Computed values

Al2Sr3O6 in I4/mmm by HSE06 -> theoretical min. direct gap 3.894 eV [experimental value: Al2Sr3O6 (Pa-3): band gap 6.3 eV]
TiVC in I-4m2, (100) surface, 6.2 Å film by r2SCAN+rVV10 -> specific surface energy 2.4 J m⁻²
Sb2TeSe2 in C2/m by r2SCANh (remark: doubtful: it includes the strain energy of another functional's geometry) -> excess enthalpy over a mechanical mixture of R-3m Sb2Te3 and R-3m Sb2Se3 -5.158 meV/atom
Zr2Mg in C2/m, hafnium at the zirconium position, on 1 of 24 sublattice sites by r2SCAN+SOC (remark: doubtful: it includes the strain energy of another functional's geometry) -> substitution energy E_sub 0.0 eV
Al9NiPt5 in P3m1, neutral aluminum vacancy defect (site 1 of 9), 45-atom simulation cell by vdW-DF-C09 -> density of states within about 0.4 eV of the Fermi energy 0.243 states/eV per atom
GaYN2(11-20) slab in P3m1, film thickness 7.0 Å by TM -> valence band maximum below the vacuum level 3.7 eV
GaLa4Sb(100) slab in C2/c, film thickness 12.3 Å by HISS -> electron work function 2.6 eV
Ga2B3P5 in Imm2, silicon at the phosphorus position (next to 1 B), on 1 of 15 sublattice sites by HSE06 -> theoretical HOMO-LUMO energy gap ΔEHL 0.000 eV
ZrGa2Al3 in C2/c, (001) surface, 15.6 Å film by HSE12s -> electron work function 4.0 eV
Al6Ni4CoRh in Pmm2, gold at the nickel position (site 4 of 4), on 1 of 8 sublattice sites by PET-OMat-S (machine-learned potential) -> substitution energy E_sub 1.0 eV
BaHfSe3 in Cmcm, (110) surface, 10.0 Å film by HISS+SOC -> valence band maximum below the vacuum level 6.0 eV
InTeS(110) slab in P2_1/c, film thickness 8.4 Å by r2SCAN+D4 -> theoretical E_gap 0.0 eV
ZnCuMg4(100) slab in I422, film thickness 16.4 Å by GGA-PBEsol (remark: doubtful) -> density of states within about 0.2 eV of the Fermi energy 0.422 states/eV per atom
Hf2TiNi4Si4 in Immm, neutral Ni vacancy, 33-atom cell by r2SCAN+rVV10 -> density of states within about 0.4 eV of the Fermi energy 0.395 states/eV per atom
1T-Ta2CS2, isolated sheet, 3-layer slab by rVV10 -> density of states within about 0.2 eV of the Fermi energy 0.288 states/eV per atom
Zn2SnCdTe4(100) slab in I-4, film thickness 9.8 Å by LDA (remark: doubtful: it includes the strain energy of another functional's geometry) -> specific surface energy 0.4 J m⁻²